Calculated properties

Q: What does HSE06@PBE give for NaNbO3 (R3m) (+3.6% biaxial strain in the (11-20) plane, other dimensions held)?
A: The computed bandgap is 4.56 eV.
As measured, unstrained NaNbO3 (orthorhombic perovskite, Pbcm) has a band gap of 3.45 eV.

Task: estimate the r2SCAN result for vacancy-ordered double perovskite Rb2SnBr6 (Fm-3m) (-2.25% biaxial strain in the (001) plane, other dimensions held).
Answer: average distance from each atom to its closest neighbor 2.858 Å, minimum first-shell distance around Rb 3.717 Å and longest Rb–X distance (X = first-shell neighbor) 3.759 Å